First-principles data

Crystal  Symmetry  System  Functional  V/N [Å³ per atom]
InAl2GaAsPSb2  P1  1 + 1 superlattice  PET-OMat-S (machine-learned potential)  27